| Compound | Symmetry | Method | Remark | Formation energy [eV/atom] |
|---|---|---|---|---|
| Sn₄Si₄CGe₇ | Cm | AM05 | doubtful: it includes the strain energy of another functional's geometry | 0.20 |
| Al₇Pd₂Y₃ | R3̄m | optB88-vdW | doubtful: it includes the strain energy of another functional's geometry | -0.73 |
| InAg₄ | R3̄m | PET-OMat-S (machine-learned potential) | - | 0.02 |
| barium zinc oxide | Pna2₁ | r2SCAN+D3(BJ) | - | -2.21 |
| GaNiV | P6₃/mmc | PBEsol | - | -0.31 |
| RuCoNiSi₂ | Pmma | mBEEF | doubtful: it includes the strain energy of another functional's geometry | -0.38 |
| TiZr₂C₂ | C2/m | PBEsol | - | -0.78 |
| YPd2ZnGa2 | P-3m1 | PBEsol | - | -0.70 |
| Mg₁₂RbCs₂As₉ | Cmmm | SevenNet-0 (machine-learned potential) | - | -0.65 |
| BaCu2Si | Pmmn | rev-vdW-DF2 | - | -0.25 |
| Ni₂PtFe₆ | C2/m | HSE06 | doubtful: it includes the strain energy of another functional's geometry | -0.12 |
| In₅Al₃Pt₆Si | R3 | PBEsol | - | -0.59 |
| Nb6Ag3Hg | Amm2 | HSE06 | - | 0.08 |
| Al₆Zn₂ScHf₃ | R3m | PET-OMAD-S (machine-learned potential) | - | -0.44 |
| W₈Nb₃Ta₅ | Cmm2 | SG4 | - | -0.06 |
| Rh₂CaSrGe₂ | P4mm | vdW-DF3-opt1 | - | -0.76 |